Computed values

crystal  symmetry  system  method  remark  result
strontium aluminate (001) surface  C2  -  HSE06, as a correction to r²SCAN  from the mean of two faces 1.6 eV apart  electron affinity by HSE06 1.67 eV; ionisation energy by HSE06 7.57 eV
GdB  R-3m  -  r²SCAN+rVV10  -  largest atomic moment 7.22 μB; magnetisation 2.66 T; size of the spin polarisation at Fermi level 29 %; lead of parallel spins over the best other order 19 meV per magnetic atom
Cs2Zr(BO3)2  R-3m  (0001) surface  HSE06, as a correction to r²SCAN+rVV10  -  ionisation energy by HSE06 3.99 eV; electron affinity by HSE06 -1.20 eV
RuSiB  Pnma  non-spin-polarized  r²SCAN  -  volume 11 Å³/atom